LMBJ run on Mg3Hf2TiIr3Al3 (Imm2) finished: computed band gap Eg = 1.13 eV
HSE06 run on cubic Ca-Mg-Ni compound CaMgNi4 (F-43m) finished: computed band gap Eg = 0.00 eV
HSEsol run on Ba6CoNi2Ge3 (Cm) finished: computed band gap Eg = 0.00 eV
r2SCAN run on rhombohedral lithium calcium silver bromide (LiCa2AgBr6) (R3), uniaxial [1-100] strain of +4.5%, laterally clamped finished: computed band gap Eg = 3.77 eV